Computed values

r²SCAN+rVV10 gives Nd4Sb3 (I-43d) a nearest neighbours (Nd–Sb) of 3.15 Å. r²SCAN+rVV10 predicts that C$_9$H$_8$N$_3$O$_5$SV (P2$_1$/m) has a nearest neighbours (C–S) of 1.71 Å. r²SCAN+rVV10 predicts that ZnF$_2$·2H$_2$O (C2/m) has a nearest neighbours (O–H) of 0.98 Å, a nearest neighbours (H–F) of 1.69 Å and a nearest neighbours (Zn–O) of 2.00 Å. DFT-r2SCAN gives the Co-Ni-Ru compound CoNi$_{14}$Ru (Amm2) a nearest neighbours (Co–Ni) of 2.46 Å, a nearest neighbours (Ni–Ni) of 2.46 Å and a nearest neighbours (Co–Ru) of 2.48 Å. DFT-r2SCAN predicts that the Zr-Rh-Cu compound Zr$_4$RhCu (I422) has a nearest neighbours (Rh–Cu) of 2.66 Å and a nearest neighbours (Zr–Rh) of 2.81 Å. DFT-r2SCAN gives the V-Fe-Ni compound VFe$_4$Ni$_3$ (Immm) a nearest neighbours (Fe–Fe) of 2.48 Å, a nearest neighbours (Fe–Ni) of 2.48 Å and a nearest neighbours (V–Ni) of 2.48 Å. DFT-r2SCAN gives TaNbVRh (P4mm) a nearest neighbours (Nb–V) of 2.70 Å, a nearest neighbours (Ta–V) of 2.71 Å and a nearest neighbours (Ta–Rh) of 2.74 Å. DFT-r2SCAN predicts that Ca2La2Pd3 (R-3m) has a nearest neighbours (La–Pd) of 3.05 Å and a nearest neighbours (Ca–Pd) of 3.10 Å. DFT-r2SCAN gives the Hf-Ti-Ru compound Hf$_2$TiRu$_3$ (P4/mmm) a nearest neighbours (Ti–Ru) of 2.70 Å and a nearest neighbours (Hf–Ru) of 2.78 Å. DFT-r2SCAN predicts that As4 Hf2 Ni1 Pd3 Ti1 (Pm) has a nearest neighbours (Ni–As) of 2.39 Å, a nearest neighbours (Pd–As) of 2.48 Å, a nearest neighbours (Ti–As) of 2.49 Å and a nearest neighbours (Hf–As) of 2.71 Å. r²SCAN+rVV10 predicts that lanthanum cobalt silicide (LaCoSi) (P4/nmm) has a nearest neighbours (Co–Si) of 2.33 Å and a nearest neighbours (La–Co) of 3.02 Å. DFT-r2SCAN predicts that Sc4Hf2Sn3N3 (C2/c) has a nearest neighbours (Hf–N) of 2.21 Å, a nearest neighbours (Sc–N) of 2.25 Å and a nearest neighbours (Sc–Sn) of 3.05 Å.